PET-OMAD-S (machine-learned potential) gives zirconium niobium carbide (ZrNb2C3) (Immm) a V/N of 12 Å^3/atom.
r²SCAN+rVV10+SOC predicts that Pt5SbSi (P4/mmm) has a V/N of 16 Å^3/atom.